Task: estimate the r2SCANh result for Mn2VSe3 [R3m].
Answer: Eg (r2SCANh) 1.77 eV and Eg,dir − Eg (r2SCANh) 0.50 eV

Task: estimate the r2SCANh result for Ni2ScSbO6 [R3].
Answer: Eg (r2SCANh) 4.08 eV and Eg,dir − Eg (r2SCANh) 0.04 eV

Task: estimate the r2SCANh result for NaSnTeI [P4/mmm].
Answer: Eg (r2SCANh) 0.73 eV

Task: estimate the r2SCANh result for AlCrSbO6 [P42nm].
Answer: Eg (r2SCANh) 1.60 eV and Eg,dir − Eg (r2SCANh) 0.17 eV

Task: estimate the r2SCANh result for Ba6FeO7 [Immm].
Answer: Eg (r2SCANh) 1.50 eV and Eg,dir − Eg (r2SCANh) 0.43 eV

Q: What does r2SCANh give for Ag3Co2F7 [P1]?
A: The Eg (r2SCANh) is 1.77 eV and the Eg,dir − Eg (r2SCANh) is 0.00 eV.

Q: What does r2SCANh give for potassium hexaiodotechnetate (K2TcI6) [Fm-3m]?
A: The Eg (r2SCANh) is 1.65 eV and the Eg,dir − Eg (r2SCANh) is 0.00 eV.

Task: estimate the r2SCANh result for SrLa2Cu2O6 [I4/mmm].
Answer: Eg (r2SCANh) 2.09 eV and Eg,dir − Eg (r2SCANh) 0.38 eV

Q: What does r2SCANh give for Rb2NiP2 [Cmcm]?
A: The Eg (r2SCANh) is 1.51 eV.

Q: What does r2SCANh give for CsFeSiO4 [P63]?
A: The Eg (r2SCANh) is 4.12 eV and the Eg,dir − Eg (r2SCANh) is 0.00 eV.

Task: estimate the r2SCANh result for MnScTiO4 [C2/c].
Answer: Eg (r2SCANh) 1.32 eV and Eg,dir − Eg (r2SCANh) 0.21 eV

Task: estimate the r2SCANh result for K2NaNi3O6 [C2/m].
Answer: Eg (r2SCANh) 1.71 eV and Eg,dir − Eg (r2SCANh) 0.23 eV

Q: What does r2SCANh give for Sr2MnGaO5 [P4/mmm]?
A: The Eg (r2SCANh) is 2.54 eV and the Eg,dir − Eg (r2SCANh) is 0.09 eV.

Q: What does r2SCANh give for chromous sulfide (CrS) [P42/mmc]?
A: The Eg (r2SCANh) is 2.43 eV and the Eg,dir − Eg (r2SCANh) is 0.11 eV.

Q: What does r2SCANh give for chromic arsenate (CrAsO4) [I41md]?
A: The Eg (r2SCANh) is 1.63 eV and the Eg,dir − Eg (r2SCANh) is 0.66 eV.

Task: estimate the r2SCANh result for Nb2Te2I3Cl3 [P-1].
Answer: Eg (r2SCANh) 1.59 eV